Q: What does B3LYP-D4/C-PCM give for OH⁻ attack on the Si-O bond of SiH₃-OH in water (3 added explicit waters, c(etchant) = 1 mol/L, along the associative path) (remark: this method missed its lab check)?
A: The Gibbs energy rise at 25 °C (between the two points that set ωB97M-V's barrier) is 59.5 kJ/mol.

Task: estimate the B3LYP-D4/C-PCM result for the Ge(GeH₃)(OH)₂-GeH₃ + Br₂ reaction in water (Ge–Ge bond oxidation, Ge cluster model) (3 additional explicit water molecules, 1 M etchant, single-step oxidation) (remark: this method missed its lab check; ωB97M-V's barriers for Ge and SiGe are far above those from measured etch rates).
Answer: Gibbs energy rise at 25 °C (between the two points that set ωB97M-V's barrier) 56.6 kJ/mol

Q: What does B3LYP-D4/C-PCM give for the aqueous cleavage of the Si-H bond of Si(SiH3)F2-H (a cluster model of silicon) by F⁻ with NH4⁺ (3 further explicit waters, etchant at 1 mol/L, its parts already together, associative path) (remark: this method missed its lab check)?
A: The Gibbs energy rise at 25 °C (between the two points that set ωB97M-V's barrier) is 96.3 kJ/mol.